RhAl in Pm-3m, Ga on Rh's site at the antiphase boundary on (110), with a shift of 1/2[1-11], after sliding sideways from the ideal structure; DFT (r2SCAN); Bader charge of Ga at the site nearest the fault plane: -0.40 e; shortest interatomic distance from Ga at the site adjacent to the fault plane (closest site): 2.635 Å; Bader charge of Ga far from the fault: -0.71 e; dNN(Ga) far from the fault: 2.633 Å; relaxation volume Ω_rel in the bulk-like region distant from the fault: 4.2 Å^3
aqueous cleavage of the Si-O bond of Si(OH)-O at a corner of the cube Si8O12, whose other corners bear H (a cluster model of SiO2) by H3PO4, 3 further explicit waters, etchant at 1 mol/L, associative path; ωB97M-V/C-PCM//B3LYP-D4 (remark: this method missed its lab check; the change with temperature is unreliable); log10 k (Eyring, per bond, k in s⁻¹, 80 °C, 1 M etchant): -1.3; log10 k (Eyring, per bond, k in s⁻¹, 160 °C, 1 M etchant): -0.8
anti-aligned HfS2 bilayer in the AbC AcB registry, under a vertical pressure of 4 GPa, sites lettered from the bottom, anions in capitals; HSE06 on r2SCAN+rVV10 geometries (remark: not checked against measurements); computed VBM–CBM gap: 2.03 eV
amorphous phase of In-Ga-Zn-O with 1:2:1 cation stoichiometry, Ga atom (bonded to 5 O; 3.90 Å from the defect) at an O vacancy (charge +2; the missing O was bonded to 3 Ga; nearest metals Ga at 2.0 Å, Ga at 2.1 Å, Ga at 2.2 Å, Zn at 2.7 Å and Zn at 3.1 Å); LAK on r2SCAN geometries (remark: such values missed their lab check; a learned potential made the glass); gallium-71 quadrupolar coupling C_Q: 18.2 MHz
substitutional W at the Mo site 2.4 Å below the Si-terminated Mo3Si(110) surface; r2SCAN+rVV10 on rescaled rev-vdW-DF2 geometries (remark: the same calculation in rev-vdW-DF2 missed its lab check on pure metals); W-for-Mo substitution energy vs. solid tungsten and molybdenum: 0.31 eV; energy of segregation from the corresponding site 4.1 Å deep to this site (negative if favorable): -0.06 eV
low-density a-InGaZnO4 (ρ = 4.75 g/cm³), O atom (bonded to 2 Ga and 1 Zn; 3.02 Å from the defect) at an O vacancy holding two H (charge +2; as one H on metal and a hydroxyl; the missing O was bonded to 1 In and 3 Zn; nearest metals Zn at 1.9 Å, In at 1.9 Å, Zn at 2.0 Å, Zn at 3.1 Å and Zn at 3.2 Å); DFT (r2SCAN) (remark: such values missed their lab check; a learned potential made the glass); NQCC C_Q for ¹⁷O: 5.29 MHz; asymmetry parameter of the nuclear quadrupole interaction: 0.24
gas-phase reaction LaCl2(OtBu) → LaCl2 + OtBu; ωB97M-V//PBE0-D3(BJ) (remark: not checked against measurements); DH_298 (bond dissociation enthalpy): 504.5 kJ mol⁻¹; Gibbs free energy change of the reaction at 298 K and 1 bar: 456 kJ mol⁻¹; Gibbs free energy change of the reaction at 500 K and 1 bar: 419 kJ mol⁻¹; Gibbs free energy change of the reaction at 700 K and 1 bar: 382 kJ mol⁻¹
CH2CHCH2 on Co/Si-terminated CoSi2(110); rev-vdW-DF2; closest C(ads)–Co(surf) contact: 2.04 Å; closest C(ads)–Si(surf) contact: 1.93 Å; maximum C-H bond length within the adsorbate: 1.10 Å; longest C-C bond length in the adsorbate: 1.50 Å
homonuclear pair of neutral lanthanum atoms in isolation, lowest electronic state found, relative to the separate atoms; scalar-relativistic PBE0 (remark: not checked against measurements); pair interaction energy at an interatomic distance of 2.4 Å: -2.071 eV; pair interaction energy at an interatomic distance of 2.6 Å: -2.471 eV
gaseous SnCl2(NEtMe), name: dichloro(ethylmethylamido)tin; ωB97M-V//ωB97X-D3(BJ) (remark: not checked against measurements; the ion is at best metastable); ionization energy (adiabatic): 7.91 eV
the aqueous equilibrium [PtCl(OH)3(H2O)2] ⇌ [PtCl(OH)4(H2O)]⁻ + H⁺; ωB97M-V/C-PCM//B3LYP-D4 with no outer waters and a literature proton hydration energy (remark: the same calculation in ωB97M-V/SMD missed its lab check); acidity constant pK_a at 25 °C: 3.1
adsorbate-free W(110), surface W atom (bonded to 10 W, and to O and Mo of the adsorbate; 0.1 Å above the adsorbate-free surface's top heavy atom) beside the adsorbed product of the step MoO2Cl2 → MoOCl2* + O*, coverage 0.88 per nm²; RPBE ΔSCF on r2SCAN+rVV10 geometries (remark: its lab check passed, but had no case like this; the product may have lower forms); binding energy of the W 4f7/2 photoemission line (zero at the Fermi level, calibrated using one measured line): 31.31 eV; binding energy offset of the tungsten 4f7/2 photoemission peak from the substrate's own peak: -0.08 eV
gaseous IrH2Cl2⁺, cation of: dichlorodihydridoiridium; ωB97M-V//ωB97X-D3(BJ); spin multiplicity of the lowest electronic state: 3
gaseous RhO3, name: rhodium trioxide; PBE0-D3(BJ)//ωB97X-D3(BJ); electronic spin-state splitting E_quartet − E_doublet: 0.45 eV
slab of Si0.5Ge0.5(100)-(2×1) with each dimer atom's dangling bond saturated by one Cl and a further 3.3 O atoms adsorbed per nm², reaction 1/2 O2(g) → O(surface), 1.23 nm² cell; r2SCAN+rVV10 (remark: this method missed its lab check on metals; a rebuilt layer, which a real surface needn't reach; one random arrangement of the alloy); average reaction energy from zero to this coverage: -3.85 eV; mean differential reaction energy over the coverage step from 1.6 per nm² to this coverage: -3.96 eV
gaseous YCp, name: (cyclopentadienyl)yttrium; ωB97M-V//ωB97X-D3(BJ) (remark: a ground state's spin is unsure); yttrium 5s content of the orbital vacated by vertical electron removal: 84 %; yttrium 4d content of the orbital vacated by vertical electron removal: 8 %; share of the vertical-ionization hole orbital not accounted for by the isolated atoms' occupied shells: 7 %; r_rms (ionized orbital, vertical ionization): 2.2 Å
uncovered (110) surface of TiO2 in the rutile structure, etch step CCl4(g) → CCl2 (on 1 O) + 2 Cl (each on 1 Ti) (CCl4 breaking its C-Cl bond), 1.15 nm² cell; r2SCAN+rVV10 (remark: sensitive to the slab's thickness); ZPE contribution to the adsorption energy of the unreacted adsorbed state: 0.02 eV; ZPE(product) − ZPE(separated reactants): 0.05 eV
diamond cubic Si in Fd-3m, Ru on Si's site; DD-RSH-CAM; dNN(Ru–Si) at q = 0: 2.30 Å; magnitude of the Ru displacement from its lattice site for defect charge 0: 0.06 Å
gas-phase dissociative ionization e⁻ + HfEtCl2 → HfCl2 + C2H5⁺ + 2 e⁻; CCSD(T)//ωB97X-D3(BJ) (remark: not checked against measurements; spin-contaminated); thermodynamic energy threshold E_thr at 0 K: 10.91 eV
amorphous SiO2 between TiN(001) electrodes with 1.7 more O per nm², added C atom (bonded to 3 Si at 1.74 to 1.81 Å; 2.7 Å into the amorphous SiO2 from the electrode's outer plane) at C on O's site (2.7 Å into the amorphous SiO2 from the electrode's outer plane) in a stack; DFT (r2SCAN) (remark: one small model of the interface; atoms move off their sites); carbon net charge from Bader partitioning of the ground-state density: -2.82 e; electron gain on the core-hole atom in bands within about 1 eV of the Fermi level: -0.01
pristine AlN(10-10), C atom (in C5H7O2; bonded to H and 2 C) of reacted acetylacetone (enol) (split into C5H7O2 (on Al and N) and H (on N)), coverage 1.08 per nm²; r2SCAN ΔSCF on r2SCAN+rVV10 geometries (remark: its lab check passed, but had no case like this; other products may be lower); C 1s BE (vs. E_vac of the adsorbate-free surface, one-point calibration to experiment): 288.12 eV
4H-silicon carbide in P6_3mc, defect pair of a missing C atom and Cl at the C position, 4H polytype, charge +2, spin 1/2, on the quasi-cubic site of C and the quasi-cubic site of C, about C1 symmetry; DD-PBE0 on HSE06 geometries; net unpaired spin on all carbon atoms combined: 0.35 electrons; net unpaired spin on all chlorine atoms combined: 0.00 electrons; net unpaired spin on all silicon atoms combined: 0.65 electrons
neutral N atom interacting with a neutral Pd atom in vacuum, lowest electronic state found, relative to the separate atoms; scalar-relativistic LDA (remark: not checked against measurements); pair interaction energy at an interatomic distance of 1 Å: 33.79 eV; pair interaction energy at an interatomic distance of 1.1 Å: 18.06 eV; pair interaction energy at an interatomic distance of 1.2 Å: 8.618 eV; pair interaction energy at an interatomic distance of 1.3 Å: 2.935 eV; pair interaction energy at an interatomic distance of 1.4 Å: -0.470 eV; pair interaction energy at an interatomic distance of 1.5 Å: -2.340 eV
HfZrO4 (HZO) in Pc, H in an interstitial position, net spin 1 μB at charge 0 and 0 μB at charge -1; DFT (r2SCAN) (remark: one charge is never the lowest (negative U); the host also self-traps holes; such energies were too low in their lab check); vertical emission energy for radiative capture of a hole by the defect in charge state -1: 0.18 eV